Calculated properties

Formula; Case; Theory; Remark; Shortest bond length Pt-C [Å]; Longest bond length Pt-C [Å]; Height above the adsorbate-free surface's top heavy atom [Å]
non-crystalline Al2O3 carrying 7.2 fluorine atoms per nm² of surface; Pt atom (bonded to 8 C) of intact adsorbed Pt(MeCp)Me3, adsorption density 0.90 nm⁻²; r2SCAN+rVV10; "one small patch, and a learned potential made the glass; the surface is metastable, as it has a lower form"; 2.04; 2.41; 2.7